Simulation summary

r2SCAN+D3(BJ) gives InOTi3 [Pm-3m] a density of states within about 0.4 eV of the Fermi level of 0.793 states/eV per atom, a spin polarisation near the Fermi level of 19.52 % and a largest spin moment on one atom of 0.653 μB.

r2SCAN+D3(BJ) predicts that HfZr3SeTe7 [Pm] has a density of states within about 0.4 eV of the Fermi level of 0.218 states/eV per atom.

TM predicts that L12 Pt3Sn has a density of states within about 0.4 eV of the Fermi level of 0.338 states/eV per atom.

r2SCAN predicts that HfGeSe4 [I41/a] (+2.4% uniaxial strain along [100], other dimensions held) has a density of states within about 0.4 eV of the Fermi level of 0.261 states/eV per atom, an energy relative to the unstrained cell of 5.497 meV/atom and a uniaxial stress, positive in tension of 3.094 GPa.

HSEsol gives HfTi5C6 [P-3m1] a density of states within about 0.4 eV of the Fermi level of 0.105 states/eV per atom.

r2SCAN+rVV10 gives Co3InC [Pm-3m] (remark: doubtful: a missing or small moment may come from starting with too little spin, or none) a density of states within about 0.4 eV of the Fermi level of 0.789 states/eV per atom.

optB88-vdW predicts that TiRhAg2Al8 [P422] (on the lattice of TiRhCu2Al8) has a density of states within about 0.4 eV of the Fermi level of 0.476 states/eV per atom.

r2SCAN predicts that In3Ni3Rh3ScY2 [Imm2] has a density of states within about 0.4 eV of the Fermi level of 0.635 states/eV per atom.

HSE06 predicts that B2Cr3V [Fmm2] has a density of states within about 0.4 eV of the Fermi level of 0.438 states/eV per atom and a highest zone-centre vibration of the computed cell of 709.7 cm⁻¹.

optB88-vdW predicts that C6Hf4NbTa [C2/m] has a density of states within about 0.4 eV of the Fermi level of 0.244 states/eV per atom.

HSE06 predicts that Ga3HfN3Zr5 [Cm] has a density of states within about 0.4 eV of the Fermi level of 0.308 states/eV per atom and an energy of mixing from Hf2GaN and Zr2GaN in the R3m structure of 0.532 meV/atom.

HSE06 predicts that HfIn6Mg2Zr3 [I4mm] (at 4.5 GPa) has a density of states within about 0.4 eV of the Fermi level of 0.395 states/eV per atom.